First-principles data

a hydrogen-like model (on r²SCAN's band mass) predicts that interstitial H in CuMgHgInS4 [I-4] (remark: a hydrogen-like estimate) has a donor ionization energy ΔED from the conduction band edge of 0.02 eV and a distance of the deepest charge transition level from the closer band edge of 0.02 eV.